DFT results

Formula, System, Functional, Remark, Passivation reaction energy (negative if exothermic) exchanging atoms with rhombohedral Sb and Ge (Fermi level at mid-gap of Ge) [eV]
Ge dangling bond (backed by two O and one Ge) with Sb in place of the Ge near the interface of GeO2 on Ge(001) (model 2), 1.2 Å into the a-GeO2 from interface 1, HISS, one site in one model; not checked against measurements, -0.21